{"formula": "two-atom system of uncharged Fe and Br in free space", "case": "lowest electronic state found, spin-unrestricted", "xc": "scalar-relativistic r2SCAN", "expectation value of the total spin-squared operator S² at r = 1.2 Å": 3.76, "expectation value of the total spin-squared operator S² at r = 1.3 Å": 3.76, "expectation value of the total spin-squared operator S² at r = 1.4 Å": 3.76, "expectation value of the total spin-squared operator S² at r = 1.5 Å": 3.76, "expectation value of the total spin-squared operator S² at r = 1.6 Å": 3.76, "expectation value of the total spin-squared operator S² at r = 1.8 Å": 3.78}
{"formula": "AsH₃ on chlorinated m-HfO₂(-111) with 2.3 on-top and 6.9 bridge-bonded Cl per nm²", "case": "coverage 0.76 per nm², intact", "xc": "r2SCAN+rVV10", "shortest adsorbate-surface As(ads)···Cl(surf) contact (non-bonded) [Å]": 3.64, "largest As-H bond length change, adsorbed minus free molecule [Å]": -0.002}